According to r2SCAN+rVV10, CaMnBr5Cl [P1] has a mean Br NN distance of 2.459 angstrom.

At the TPSSh level, K5AuAs2 [R-3m] (on the lattice of K5AuP2) shows a computed bandgap of 1.66 eV.

At the LAK level, Ir2SnGeSe8 [P-1] shows a computed bandgap of 0.00 eV.

At the hybrid DFT (HSE06) level, Ag2FeBr4 [Cmmm] (remark: doubtful: the cells may be in different spin or electronic states, so their differences needn't come from the stated change) shows a computed bandgap of 2.28 eV.

According to hybrid DFT (HSE06), Hf3VN4 [P-6m2] has a volume per atom of 10.8 Å^3/atom.

At the DFT (r2SCAN) level, BaSrMgAs2 [Cmc21] (at 0.5 GPa) (remark: without LO-TO splitting) shows a highest phonon wavenumber at q = 0 (without LO–TO splitting) of 273 cm-1.

At the DFT (PBEsol) level, tungsten diarsenide (WAs2) [C2/m] (+2.4% biaxial strain in the (010) plane, other dimensions held) shows a computed bandgap of 0.00 eV.

At the DFT (PBEsol) level, Ti3Pd3GeSi2 [P-62m] shows a ΔH_f of -0.84 eV per atom.